Calculations on MoI$_{3}$ on a tetragonal MoSi$_{2}$(110) surface terminated by both Mo and Si atoms with r2SCAN+rVV10//rev-vdW-DF2 (remark: the same calculation in rev-vdW-DF2 missed its lab check) yield a binding energy to the surface (negative if bound) of -5.57 eV and a formation energy w.r.t. Mo(s) + HI(g) + H$_{2}$(g) of -5.15 eV.
Calculations on FE o-phase HfO$_{2}$ (Pca2_1) containing substitutional Al (12.5% of cations, filling adjacent bc cation planes in turn) and compensating O vacancies (3.12% of O sites) (zero stress, Hf$_{28}$Al$_{4}$O$_{62}$ supercell, single domain, axis 1 ∥ long axis, axis 3 ∥ P (fluorite reference)) with HSE (remark: not checked against measurements; the polar phase is strongly distorted) yield a stiffness matrix element C44 of 89 GPa, a stiffness matrix element C55 of 23 GPa and a stiffness matrix element C66 of 84 GPa.
Calculations on the fragmentation of surface-bound Mo(NH$_{2}$)(CO)$_{3}$ into surface-bound Mo(NH$_{2}$)(CO)$_{2}$ and CO on the (001) face of beta-Mo$_{2}$N terminated by molybdenum and nitrogen with harmonic transition-state theory on rev-vdW-DF2 (remark: this method missed its lab check on barriers; the surface itself rearranges) yield a lg(k$_{rev}$/s⁻¹) at 300 °C, site-normalised, unit coverages of 3.2.
Calculations on gaseous MoO2Cl2(C2H4) with PBE0-D3(BJ) yield a magnitude of the dipole moment of 1.63 D, an energy of the highest occupied molecular orbital of -8.25 eV, a calculated E$_{LUMO}$ − E$_{HOMO}$ of 4.69 eV, an E$_{ZPE}$ of 162.2 kJ/mol, a S°(298 K) of 442 J/(mol K) and a wavenumber of the strongest IR-active mode in the harmonic approximation of 1032 1/cm.
Calculations on interstitial F at the Σ11 (113)[1-10] symmetric tilt grain boundary in fluorite CoSi2 (1.07 solute atoms per nm²) with GGA-PBEsol (remark: not checked against measurements) yield a segregation energy from the same sort of site in bulk CoSi$_{2}$ (negative if bound) at the most stable site of -2.86 eV.
Calculations on the Zn + As system (two neutral atoms in free space) (putative electronic ground state) with scalar-relativistic r2SCAN yield an energy of the next electron configuration found above the lowest at 1.8 Å separation of 0.83 eV, an energy of the next electron configuration found above the lowest at 2 Å separation of 0.29 eV, an energy of the next electron configuration found above the lowest at 2.2 Å separation of 0.15 eV and an energy of the next electron configuration found above the lowest at 2.4 Å separation of 0.51 eV.
With ωB97M-V//ωB97X-D3(BJ), we obtain for the gas-phase dissociation GaCl(OMe)⁺ → GaCl⁺ + OCH3 (remark: not checked against measurements) a reaction energy for dissociation at 0 K of 3.49 eV.
With HSE06 on r2SCAN geometries, we obtain for an O atom (neighbours Ga at 1.84 Å (which has 4 O), Zn at 1.94 Å (4 O), In at 2.09 Å (5 O); 2.54 Å from the defect) at interstitial H (charge 0; as H on metal; nearest metals Zn at 1.8 Å, Ga at 2.7 Å, Zn at 2.8 Å, Ga at 3.1 Å and Ga at 3.2 Å) in amorphous phase of InGaZnO$_{4}$ (3 K/ps quench) (remark: a learned potential made the glass; this form is never the stable one in HSE06) an isotropic ¹⁷O hyperfine constant a$_{iso}$ of -38.8 MHz, a ¹⁷O hyperfine coupling A$_{xx}$ (smallest-magnitude principal value) of -30.6 MHz, an intermediate-magnitude principal component of the oxygen-17 hyperfine interaction of -30.7 MHz and a principal value of A(¹⁷O) with the largest magnitude of -54.9 MHz.
With RPBE//rev-vdW-DF2, we obtain for the reaction Al(CH3CH(CH2)CH3)F* → AlF* + CH3CH(CH2)CH3* on Al-terminated RuAl(100) (remark: this method puts whole depositions too far uphill) a reaction energy with each species adsorbed separately of 0.38 eV.
Calculations on the HfN/AlN/HfN stack in short circuit ((0001)-oriented wurtzite film, Hf-terminated (111) electrodes) (t$_{FE}$ = 8 cation layers, HfN (rock salt) strained to the FE, abrupt interfaces, single domain) with TASK on r2SCAN+rVV10 geometries (remark: the same calculation in HSE06 missed its lab check) yield an n-type Schottky barrier with polarisation pointing away from the interface of 1.27 eV, an E$_{C}$ − E$_{F}$ at the interface that the polarisation points towards of 3.00 eV, a hole SBH at the interface on the tail side of the polarization vector of 4.78 eV and a hole SBH at the interface on the head side of the polarization vector of 3.05 eV.
With PBE0-D3(BJ)//ωB97X-D3(BJ), we obtain for the gas-phase dissociative ionization e⁻ + GaMe2(CH2SiMe3) → GaMe2 + CH2SiMe3⁺ (rearranged) + 2 e⁻ (remark: not checked against measurements) a thermochemical onset at 0 K of 9.59 eV.
With transition-state theory on r2SCAN+rVV10, we obtain for the reaction SiHCl3(g) + H* → SiHCl2* + HCl(g) (exchange with a surface group; the two bonds swap partners) at a surface Si atom on (2×1) phase of H-covered Si(001) (2.36 nm² slab cell) (remark: not checked against measurements) a log10 r (r in s⁻¹ per free site), from the gas phase at 1 Torr and 400 °C of -10.6, a log10 r (r in s⁻¹ per free site), from the gas phase at 1 Torr and 600 °C of -7.6, a log10 r (r in s⁻¹ per free site), from the gas phase at 1 Torr and 800 °C of -5.7, a log10 r (r in s⁻¹ per free site), from the gas phase at 1 Torr and 1000 °C of -4.4, a lg(k/s⁻¹), adsorbed state → TS, at 400 °C of -1.4 and a lg(k/s⁻¹), adsorbed state → TS, at 600 °C of 1.9.
With scalar-relativistic PBE0, we obtain for the Al + V system (two neutral atoms in free space) (head-on approach along the lowest potential curve found, at the stated c.m. energy) (remark: not checked against measurements) an apsis of the collision at 1000 eV of 0.4299 Å and an apsis of the collision at 3000 eV of 0.2787 Å.
Calculations on HfO$_{2}$ (polar orthorhombic Pca2₁) doped with Al on 6.25% of the cation sublattice and charge-balanced by vacancies on 1.56% of O sites (fully relaxed Hf$_{30}$Al$_{2}$O$_{63}$ supercell, one special quasi-random structure) with r2SCAN+rVV10 yield a crystal volume per cation-sublattice site of 32.84 Å^3 and a mean displacement of the anions along the polar axis from the cubic fluorite positions of 0.242 Å.
With rev-vdW-DF2, we obtain for CH$_{2}$CHC adsorbed on TiN(100) exposing both N and Ti atoms a minimum adsorbate–surface C–N distance of 1.42 Å, a minimum adsorbate–surface C–Ti distance of 2.11 Å, a longest carbon-carbon bond length in the adsorbate of 1.49 Å and a longest C–H bond in the adsorbed species of 1.11 Å.
With LDA, we obtain for germanium-alloyed ZrO$_{2}$ in the tetragonal P42/nmc structure with the solute occupying 12.5% of cation positions and filling one by one the adjacent cation layers stacked along the a axis of the polar cell (unstrained Zr$_{28}$Ge$_{4}$O$_{64}$ supercell) (remark: the same calculation in r2SCAN+rVV10 missed its lab check; the tetragonal cell is distorted, and is tetragonal only on average) an ε$_{r}$^S (static, mean) of 32.9, an ε$_{min}$^S (static, smallest principal value) of 20.9, an intermediate principal value of the clamped static dielectric tensor of 38.7 and a largest principal static ε$_{r}$ at constant strain of 39.0.
With HSE06 ΔSCF, we obtain for an As atom (bonded to 1 Al at 2.41 Å, 2 Ga at 2.51 to 2.53 Å and 1 As at 2.53 Å; 1.1 Å into the GaAs from the interface) in a stack of overlayer of Al$_{2}$O$_{3}$ on (001)-oriented GaAs terminated by arsenic atoms (remark: atoms' shifts narrowly missed their lab check; one small model of the interface) an As 3d BE shift (reference: mean peak position inside the GaAs) of 0.48 eV.
With r2SCAN+rVV10, we obtain for TiO$_{2}$ (anatase, 8 f.u.) with Lu on 1 of the Ti sites and F on 1 of the O sites (lowest arrangement found, stress-free, space group Cmm2, the ideal anatase cell's axes a ≤ b) (remark: this method missed its lab check; the cell is polar, so this may be a frozen ferroelectric's response) a frequency of the a-polarised soft phonon of 253 1/cm, a soft phonon frequency for polarization along b of 51 1/cm, a wavenumber of the soft transverse optical phonon polarised along c of 353 1/cm, a proportion of the ionic dielectric response along a arising from the soft phonon of 0.28, a proportion of the ionic dielectric response along b arising from the soft phonon of 0.25 and a fraction of the c-axis ionic permittivity due to the soft mode of 0.54.
Calculations on the elementary step Al(CH3)2* + TiI4* → Al(CH3)2I* + TiI3* on Al-terminated Al3Ti(110) with harmonic transition-state theory on r2SCAN+rVV10//rev-vdW-DF2 (remark: the same calculation in rev-vdW-DF2 missed its lab check on barriers; an adsorbate has partly split; may include the slab's own magnetism; the saddle is only one stage's, and another may be higher; DFT didn't follow the whole path; further bonds break past the saddle) yield a lg(k$_{rev}$/s⁻¹) at 300 °C, site-normalised, unit coverages of 10.6.
Calculations on bulk SnO$_{2}$ (P42/mnm) in which Mo substitutes for 4.17 mol% of the Sn (dopant density 1.1×10²¹ cm⁻³) (regularly spaced neutral dopants, constrained to the pristine r2SCAN cell, no SO coupling) with HSE06 on r2SCAN geometries (remark: not checked against measurements) yield a change in VBM energy due to doping, with the host atom cores as reference of 0.014 eV, a VBM spectral weight of 100 %, a Mo-projected weight of the valence-band edge of 0.0 %, an energy of the minority-spin valence band edge relative to the majority-spin edge of 0.009 eV, a CBM energy of the doped crystal relative to the pristine CBM, after alignment at the host cores of 0.152 eV and a spectral weight P$_{Km}$(k) of the conduction band edge state of 96 %.
With ωB97X-D3(BJ), we obtain for gaseous CH2NHMe⁺ (singlet, cation of: methylaminomethyl radical) a Hirshfeld fragment charge q(CH$_{2}$) of 0.46 e, a Hirshfeld fragment charge q(NH) of 0.24 e and a Hirshfeld fragment charge q(CH$_{3}$) of 0.31 e.
Calculations on the reaction O-H* + Hf(NMe2)4 → O-Hf(NMe2)3* + HNMe2 (Hf(NMe2)4 = tetrakis(dimethylamido)hafnium) at a full inhibitor layer of ethanol (bound by EtOH + OH* → C2H5O* + H2O; 5.9 per nm²) on amorphous HfO$_{2}$ with 6.7 OH/nm² (1.19 nm² surface unit cell, gas-phase pressure of 10 Pa) with transition-state theory on ωB97M-V//r2SCAN+rVV10 (remark: not checked against measurements; a lower path may exist; from a constrained structure, not a true saddle; one patch of a glass that a learned potential made; the final products' energy is unknown; with estimated vibrations) yield a log10 of the net rate per site in s⁻¹ at 150 °C, for this reaction in the absence of competing ones of -41.5, a log10 of the net rate per site in s⁻¹ at 250 °C, for this reaction in the absence of competing ones of -34.6 and a log10 of the net rate per site in s⁻¹ at 350 °C, for this reaction in the absence of competing ones of -29.9.
Calculations on gaseous IrO2H2 (name: dihydridodioxoiridium) with PBE0-D3(BJ)//ωB97X-D3(BJ) (remark: not checked against measurements) yield a vertical ionization energy of 9.72 eV, a first adiabatic ionization energy of 9.36 eV and a vertical first electron affinity of 1.45 eV.
With r2SCAN ΔSCF on r2SCAN+rVV10 geometries, we obtain for a surface O atom (bonded to H and 3 La; 0.4 Å above the adsorbate-free surface's top heavy atom) beside reacted acetic acid (split into C2H3O2 (on La) and H (on O)) on bare hexagonal La$_{2}$O$_{3}$(0001) surface (coverage = 0.83/nm2) (remark: its lab check passed, but had no case like this; the substrate's O line converged slowly; other products may be lower) an initial-state term of ΔE$_{B}$(O 1s) relative to the substrate line of 1.41 eV.